Computed values

With PET-OMat-S (machine-learned potential), we obtain for Ir3Al3Si (space group No. 166) (on the lattice of Co3Al3Si) a c44 of 145.4 GPa, a ν_VRH of 0.331, a polycrystalline P-wave velocity of 7.073 km s⁻¹, a transverse acoustic velocity vT in polycrystalline form of 3.552 km s⁻¹ and a Debye temperature from elastic wave velocities of 508.8 K.
Calculations on SrRh6Sn3As (space group P-6m2) with PET-OMAD-S (machine-learned potential) yield a c44 of 80.78 GPa, a ν_VRH of 0.314, a polycrystalline P-wave velocity of 4.920 km s⁻¹, a transverse acoustic velocity vT in polycrystalline form of 2.563 km s⁻¹ and a Debye temperature from elastic wave velocities of 329.5 K.
With MACE-MPA-0 (machine-learned potential), we obtain for CoCuAl12 (space group R-3) a c44 of 28.92 GPa, a ν_VRH of 0.379, a polycrystalline P-wave velocity of 6.041 km s⁻¹, a transverse acoustic velocity vT in polycrystalline form of 2.664 km s⁻¹ and a Debye temperature from elastic wave velocities of 361.2 K.
With GAM, we obtain for ZnPd2In (space group No. 225) a c44 of 77.17 GPa and a ν_VRH of 0.339.
With SevenNet-0 (machine-learned potential), we obtain for Nb2Mn3Mo (space group No. 166) a c44 of 41.16 GPa, a ν_VRH of 0.403, a polycrystalline P-wave velocity of 5.413 km s⁻¹, a transverse acoustic velocity vT in polycrystalline form of 2.184 km s⁻¹ and a Debye temperature from elastic wave velocities of 302.3 K.
With PET-OMat-S (machine-learned potential), we obtain for Ba3SrCo2O9 (space group No. 164) a c44 of 42.90 GPa, a ν_VRH of 0.280, a polycrystalline P-wave velocity of 4.928 km s⁻¹, a transverse acoustic velocity vT in polycrystalline form of 2.723 km s⁻¹ and a Debye temperature from elastic wave velocities of 366.1 K.
Calculations on VRh2 (space group I4/mmm) (on the lattice of CrRh2) with MACE-MPA-0 (machine-learned potential) yield a c44 of 120.8 GPa, a ν_VRH of 0.313, a polycrystalline P-wave velocity of 6.096 km s⁻¹, a transverse acoustic velocity vT in polycrystalline form of 3.178 km s⁻¹ and a Debye temperature from elastic wave velocities of 443.9 K.
With MACE-MPA-0 (machine-learned potential), we obtain for PtCo3Al4 (space group No. 123) a c44 of 113.5 GPa, a ν_VRH of 0.315, a polycrystalline P-wave velocity of 6.101 km s⁻¹, a transverse acoustic velocity vT in polycrystalline form of 3.169 km s⁻¹ and a Debye temperature from elastic wave velocities of 457.3 K.
Calculations on Ag2ReF6 (space group No. 164) with SevenNet-0+D3(BJ) (machine-learned potential) (remark: doubtful: it relaxed to a cell whose proportions differ from the given one's by over 8%) yield a c44 of 4.76 GPa, a ν_VRH of 0.430, a polycrystalline P-wave velocity of 3.050 km s⁻¹, a transverse acoustic velocity vT in polycrystalline form of 1.067 km s⁻¹ and a Debye temperature from elastic wave velocities of 151.3 K.
Calculations on CuHfNS (space group No. 166) with PET-OMat-S (machine-learned potential) yield a c44 of 62.49 GPa, a ν_VRH of 0.337, a polycrystalline P-wave velocity of 4.963 km s⁻¹, a transverse acoustic velocity vT in polycrystalline form of 2.458 km s⁻¹ and a Debye temperature from elastic wave velocities of 339.8 K.
Calculations on RhCo3Ni2Pt6 (space group No. 139) with MACE-MPA-0 (machine-learned potential) yield a c44 of 128.2 GPa, a ν_VRH of 0.313, a polycrystalline P-wave velocity of 4.864 km s⁻¹, a transverse acoustic velocity vT in polycrystalline form of 2.537 km s⁻¹ and a Debye temperature from elastic wave velocities of 352.4 K.
Calculations on Al4NP2As (space group P3m1) with PET-MAD-S 1.6 (machine-learned potential) yield a c44 of 45.87 GPa, a ν_VRH of 0.288, a theoretical Vickers hardness (Hv, empirical model) of 6.879 GPa, a polycrystalline P-wave velocity of 7.233 km s⁻¹, a transverse acoustic velocity vT in polycrystalline form of 3.946 km s⁻¹ and a Debye temperature from elastic wave velocities of 496.7 K.
Calculations on Fe4Co3Mn (space group I4/mmm) with MACE-MPA-0 (machine-learned potential) yield a c44 of 142.5 GPa, a ν_VRH of 0.283, a polycrystalline P-wave velocity of 6.075 km s⁻¹, a transverse acoustic velocity vT in polycrystalline form of 3.344 km s⁻¹ and a Debye temperature from elastic wave velocities of 490.6 K.
With PET-OMAD-S (machine-learned potential), we obtain for CaRu2BSi2 (space group P4/mmm) a c44 of 68.32 GPa, a ν_VRH of 0.227, a polycrystalline P-wave velocity of 7.022 km s⁻¹, a transverse acoustic velocity vT in polycrystalline form of 4.173 km s⁻¹ and a Debye temperature from elastic wave velocities of 560.9 K.
Calculations on BaSrTe2O8 (space group P-3m1) with SevenNet-0 (machine-learned potential) yield a c44 of 11.83 GPa, a ν_VRH of 0.377, a polycrystalline P-wave velocity of 3.682 km s⁻¹, a transverse acoustic velocity vT in polycrystalline form of 1.639 km s⁻¹ and a Debye temperature from elastic wave velocities of 198.3 K.
Calculations on LiVRhTl (space group F-43m) with vdW-DF-C09 yield a c44 of 40.22 GPa, a ν_VRH of 0.390, a polycrystalline P-wave velocity of 4.317 km s⁻¹, a transverse acoustic velocity vT in polycrystalline form of 1.832 km s⁻¹ and a Debye temperature from elastic wave velocities of 249.5 K.
Calculations on AlB2P2Sb (space group No. 156) with PET-OMAD-S (machine-learned potential) yield a c44 of 56.33 GPa, a ν_VRH of 0.255, a theoretical Vickers hardness (Hv, empirical model) of 9.279 GPa, a polycrystalline P-wave velocity of 6.930 km s⁻¹, a transverse acoustic velocity vT in polycrystalline form of 3.972 km s⁻¹ and a Debye temperature from elastic wave velocities of 515.9 K.
Calculations on Tc3Si2Te6 (space group No. 163) with PET-OMat-S (machine-learned potential) yield a c44 of 32.69 GPa, a ν_VRH of 0.303, a polycrystalline P-wave velocity of 3.782 km s⁻¹, a transverse acoustic velocity vT in polycrystalline form of 2.011 km s⁻¹ and a Debye temperature from elastic wave velocities of 232.1 K.
Calculations on IrCo4NiGa2 (space group No. 166) with SevenNet-l3i5 (machine-learned potential) yield a c44 of 38.23 GPa, a ν_VRH of 0.418, a polycrystalline P-wave velocity of 4.884 km s⁻¹, a transverse acoustic velocity vT in polycrystalline form of 1.829 km s⁻¹ and a Debye temperature from elastic wave velocities of 269.9 K.
Calculations on Y2MnAl4Ge2 (space group No. 139) with SevenNet-0 (machine-learned potential) yield a c44 of 21.38 GPa, a ν_VRH of 0.365, a polycrystalline P-wave velocity of 5.210 km s⁻¹, a transverse acoustic velocity vT in polycrystalline form of 2.402 km s⁻¹ and a Debye temperature from elastic wave velocities of 301.3 K.
Calculations on Mo3MnSn2C2 (space group No. 156) with PET-OMat-S (machine-learned potential) yield a c44 of 42.40 GPa, a ν_VRH of 0.311, a polycrystalline P-wave velocity of 4.522 km s⁻¹, a transverse acoustic velocity vT in polycrystalline form of 2.367 km s⁻¹ and a Debye temperature from elastic wave velocities of 324.6 K.
With PET-OMAD-S (machine-learned potential), we obtain for Ga2Al4P5As (space group No. 156) a c44 of 37.53 GPa, a ν_VRH of 0.271, a theoretical Vickers hardness (Hv, empirical model) of 6.437 GPa, a polycrystalline P-wave velocity of 6.524 km s⁻¹, a transverse acoustic velocity vT in polycrystalline form of 3.659 km s⁻¹ and a Debye temperature from elastic wave velocities of 441.3 K.
Calculations on LaNiRuSn2 (space group No. 129) with PET-OMat-S (machine-learned potential) yield a c44 of 25.08 GPa, a ν_VRH of 0.355, a polycrystalline P-wave velocity of 4.093 km s⁻¹, a transverse acoustic velocity vT in polycrystalline form of 1.943 km s⁻¹ and a Debye temperature from elastic wave velocities of 234.6 K.
Calculations on Rb2PdNiH6 (space group P-3m1) with MACE-MPA-0 (machine-learned potential) yield a c44 of 6.43 GPa, a ν_VRH of 0.291, a polycrystalline P-wave velocity of 3.502 km s⁻¹, a transverse acoustic velocity vT in polycrystalline form of 1.900 km s⁻¹ and a Debye temperature from elastic wave velocities of 256.4 K.
Calculations on Co2AgCu3 (space group P4/mmm) with PET-OMat-S (machine-learned potential) (remark: doubtful: the cell is unstable against strain in DFT) yield a c44 of 71.63 GPa, a ν_VRH of 0.347, a polycrystalline P-wave velocity of 4.771 km s⁻¹, a transverse acoustic velocity vT in polycrystalline form of 2.306 km s⁻¹ and a Debye temperature from elastic wave velocities of 332.1 K.
With PBEsol, we obtain for ordered Al0.5In0.5S (space group No. 160) a c44 of 30.32 GPa, a ν_VRH of 0.255, a polycrystalline P-wave velocity of 5.058 km s⁻¹, a transverse acoustic velocity vT in polycrystalline form of 2.902 km s⁻¹ and a Debye temperature from elastic wave velocities of 356.1 K.
With MACE-MPA-0 (machine-learned potential), we obtain for ordered MnCo2Si0.5Ge0.5 (space group No. 123) a c44 of 145.5 GPa, a ν_VRH of 0.290, a polycrystalline P-wave velocity of 6.285 km s⁻¹, a transverse acoustic velocity vT in polycrystalline form of 3.417 km s⁻¹ and a Debye temperature from elastic wave velocities of 504.2 K.
Calculations on Pt3Pd4 (space group No. 146) (on the lattice of Pt3Ni4) with PET-OMat-S (machine-learned potential) yield a c44 of 80.54 GPa, a ν_VRH of 0.397, a polycrystalline P-wave velocity of 5.614 km s⁻¹, a transverse acoustic velocity vT in polycrystalline form of 2.321 km s⁻¹ and a Debye temperature from elastic wave velocities of 332.1 K.
Calculations on LaCu3Al2 (space group No. 191) with PBEsol yield a c44 of 58.99 GPa, a ν_VRH of 0.312, a polycrystalline P-wave velocity of 4.949 km s⁻¹, a transverse acoustic velocity vT in polycrystalline form of 2.589 km s⁻¹ and a Debye temperature from elastic wave velocities of 339.0 K.
With PET-OMat-S (machine-learned potential), we obtain for CaNi2Ga (space group P63/mmc) a c44 of 15.26 GPa, a ν_VRH of 0.294, a polycrystalline P-wave velocity of 4.415 km s⁻¹, a transverse acoustic velocity vT in polycrystalline form of 2.385 km s⁻¹ and a Debye temperature from elastic wave velocities of 302.8 K.
Calculations on Fr2NiH4 (space group No. 139) with PET-MAD-S 1.6 (machine-learned potential) yield a c44 of 5.07 GPa, a ν_VRH of 0.286, a polycrystalline P-wave velocity of 2.160 km s⁻¹, a transverse acoustic velocity vT in polycrystalline form of 1.182 km s⁻¹ and a Debye temperature from elastic wave velocities of 133.5 K.
With PET-OMat-S (machine-learned potential), we obtain for LaGaWO6 (space group No. 149) a c44 of 50.64 GPa, a ν_VRH of 0.327, a polycrystalline P-wave velocity of 5.550 km s⁻¹, a transverse acoustic velocity vT in polycrystalline form of 2.813 km s⁻¹ and a Debye temperature from elastic wave velocities of 392.2 K.